Calculated properties

At the PET-OMat-S (machine-learned potential) level, Pd2Ir2GeSi3 (Pm) shows a modulus of rigidity (Hill average) of 70.93 GPa, a VRH Young's modulus of 185.7 GPa, a Voigt-Reuss-Hill Poisson ratio ν_VRH of 0.309, an aggregate compressional wave velocity VP of 5.002 km s⁻¹, a S-wave velocity of the polycrystalline material of 2.631 km s⁻¹ and a Debye temperature from elastic constants of 353.0 K. At the GFN1-xTB (tight binding) level, In6P5As (Pm) shows a modulus of rigidity (Hill average) of 20.52 GPa and a VRH Young's modulus of 55.73 GPa. At the PET-OMat-S (machine-learned potential) level, Fe₃Sb (Pm-3m) shows a modulus of rigidity (Hill average) of 51.83 GPa, a VRH Young's modulus of 131.6 GPa, a C11 of 143.7 GPa, a C12 of 70.93 GPa, a C44 of 65.69 GPa and a Voigt-Reuss-Hill Poisson ratio ν_VRH of 0.270. At the PET-MAD-S 1.6 (machine-learned potential) level, ordered Sn₀.₂₅Ge₀.₃₇₅Si₀.₃₇₅ (Cm) shows a modulus of rigidity (Hill average) of 36.58 GPa, a VRH Young's modulus of 92.11 GPa, a Voigt-Reuss-Hill Poisson ratio ν_VRH of 0.259, a Vickers hardness (empirical model) of 5.524 GPa, an aggregate compressional wave velocity VP of 4.969 km s⁻¹ and a S-wave velocity of the polycrystalline material of 2.834 km s⁻¹.